SrCaIrGaO<sub>6</sub> (Cm, monoclinic), +2% strain along [001], no Poisson relaxation by r2SCAN → total magnetic moment per atom 0.20 μB/atom
Ni<sub>5</sub>Cu<sub>7</sub> (P3m1, trigonal), pressure: 1.5 GPa by PBEsol → total magnetic moment per atom 0.15 μB/atom
CoPt<sub>6</sub>Al (P4/mmm, tetragonal) by TM → total magnetic moment per atom 0.00 μB/atom
Fe<sub>3</sub>Sn<sub>2</sub>Ge (P6/mmm, hexagonal), parallel (FM) spin order by LDA → total magnetic moment per atom 0.74 μB/atom